Simulation summary

According to DFT (r2SCAN), Mg3Mo2WRh6 in Cmmm, #65 has an average distance from Mo to its 12 nearest neighbors of 2.739 Å.
According to DFT (r2SCAN), Hf6VMoSi4 in C2/m has an average distance from Mo to its 12 nearest neighbors of 2.902 Å and an average distance from V to its 12 nearest neighbors of 2.892 Å.